Simulation summary

According to DFT (r2SCAN), VMn2Al5 (I4/mmm, no. 139) (remark: doubtful) has a calculated band gap Eg of 0.00 eV.
At the DFT (r2SCAN) level, Cr2Sn3Si (C2, no. 5) (remark: not the ground state; doubtful: it relaxed to a cell whose proportions differ from the given one's by over 8%) shows a calculated band gap Eg of 0.00 eV.